Calculated properties

According to r²SCAN, Ta4CoGe (P4/mcc) has an elongation of the Wulff shape of 1, a flatness of the Wulff polyhedron of 1.016, an average surface energy of the equilibrium crystal shape of 2.68 J/m², a formation energy at a particle size of 5 nm of 0.029 eV atom⁻¹ and a sphericity of the Wulff shape of 0.97. According to r2SCAN+U, the (111̄) facet of Ni₃Mo₂O₈(TeO₃) (C2/m, #12) has an adsorption energy E_ads of H₂O on a surface metal or metalloid cation of -1.27 eV, an adsorption energy E_ads of NH₃ on a surface metal or metalloid cation of -1.37 eV and a ΔΔE_ads(H₂O − NH₃) at a metal/metalloid ion site of 0.09 eV. According to r²SCAN, AgCuZnSiTeS₃ (P1, #1) has a formation energy from the elements of -0.51 eV atom⁻¹. At the HSEsol level, In₃₁GaSe₃₂S₁₆ (Cm, #8) shows a formation energy from the elements of -0.61 eV atom⁻¹. According to r2SCAN+rVV10, the (211) facet of Ti₃Zn₂N (P4₁32, #213) has a WF of 3.66 eV. At the r2SCAN+rVV10 level, Sr4Mg3Al5 (P63/mmc) shows a shear modulus G of 31 GPa and a Young's modulus E of 74 GPa. According to HSE06, Sr₂SeBr₂ (P3̄m1, #164) has a calculated direct gap E_g^dir of 4.70 eV. According to r2SCAN+rVV10, Ba₂PbUO₆ (Fm3̄m, #225) has a formation energy from the elements of -2.88 eV atom⁻¹. At the RPA on RPBE's orbitals, for r2SCAN's lowest face level, AlB2-type titanium diboride (P6/mmm, #191) shows a RPA surface energy of 3.45 J/m². According to the study of doping limits (r2SCAN, against HSE06's band edges), K₂Sn₃O₇ (Pnma, #62) has an n-type doping limit (E_CBM − E_F) of -0.74 eV and a p-type doping limit relative to the valence band maximum of 0.49 eV. At the r²SCAN level, the (110) facet of Heusler Ni₂ZrGa shows an adsorption energy of intact NH₃ (r²SCAN) of -1.25 eV. At the r²SCAN level, V₉Fe₃Ga₄ (P4̄3m, #215) (elements: metals) shows a formation energy of the most stable exchange antisite pair of -0.45 eV. At the r²SCAN level, the (131) surface of W2Si (Fddd) shows an E_surf of 2.89 J/m². At the r²SCAN level, Pd₂AgAl (Fm3̄m, #225) shows a total magnetic moment per atom of 0.00 μB/atom. At the r2SCAN+rVV10 level, Au2TlBi2 (P4/nmm) shows a crystallographic density D_x of 12.23 g/cm³, an E_hull (compound itself excluded from the hull) of 80 meV/atom, a cohesive energy per atom of 2.95 eV atom⁻¹ and a DOS at the Fermi level of 0.43 per eV per atom. According to r²SCAN, Sc₂Fe₃Al (P6₃/mmc, #194) has a B_0 of 103 GPa.